First-principles data

* zinc on the hafnium site near the interface of a-HfO<sub>2</sub> on a-In<sub>3</sub>GaZn<sub>2</sub>O<sub>8</sub>, 5.4 Å from interface 1 in a-HfO<sub>2</sub>, coordinated by 6 O: r2SCAN (remark: one site in one model; shallow levels aren't counted) stable charge with the Fermi level at the VBM of amorphous In3GaZn2O8 0.00 e, stable charge with the Fermi level at the CBM of amorphous In3GaZn2O8 -2 e